DFT results

PtS₂ monolayer on a polar CuGaP₂Se₆ monolayer, √3×√3/1×1 supercell, twist angle 30°, polar layer strained to match, its polarization pointing toward PtS₂, which is on its Cu side by optB86b-vdW (remark: not checked against measurements; the polarity is only the starting one, as the polar layer doesn't keep both) -> VBO (PtS₂ − polar layer) -0.933 eV, top of the PtS₂ valence band referred to the vacuum level under the polar layer -5.939 eV, conduction band offset of PtS₂ relative to the polar layer 0.054 eV, PtS₂ CBM referenced to the vacuum level on the polar-layer side -4.285 eV
ZrS₂ monolayer on a polar CuInP₂Se₆ monolayer, (√3×√3)R30° on (1×1), polar layer strained to fit, with ZrS₂ on its Cu-free face and its dipole pointing away from that face by rev-vdW-DF2 (remark: not checked against measurements) -> VBO (ZrS₂ − polar layer) -0.724 eV, top of the ZrS₂ valence band referred to the vacuum level under the polar layer -6.157 eV, conduction band offset of ZrS₂ relative to the polar layer -0.586 eV, ZrS₂ CBM referenced to the vacuum level on the polar-layer side -5.037 eV
ZrSe₂ monolayer supported on a polar α-In₂Se₃-like Al₂Se₃ monolayer, 1×1 ZrSe₂ overlayer on the sixfold side of a 1×1 polar layer strained to match it, polarization directed away from the overlayer by HSE06 on r2SCAN+rVV10 geometries (remark: not checked against measurements) -> VBO (ZrSe₂ − polar layer) 1.048 eV, top of the ZrSe₂ valence band referred to the vacuum level under the polar layer -4.252 eV, conduction band offset of ZrSe₂ relative to the polar layer -0.263 eV, ZrSe₂ CBM referenced to the vacuum level on the polar-layer side -3.076 eV